r²SCAN run on RbK2AmV2O8 in P-3m1 finished: formation energy = -2.67 eV/atom
r2SCAN+rVV10 run on PuAcCs2S4 in P2/m finished: electrons per atom (filled shells, Cs 5p) = 5.9, band centre from the valence band top (filled shells, Cs 5p) = -9.11 eV, electrons per atom (filled shells, Ac 6d) = 1.7, electrons per atom (filled shells, Ac 5f) = 0.5, band centre from the valence band top (filled shells, Ac 5f) = -3.22 eV, electrons per atom (filled shells, Pu 6d) = 1.9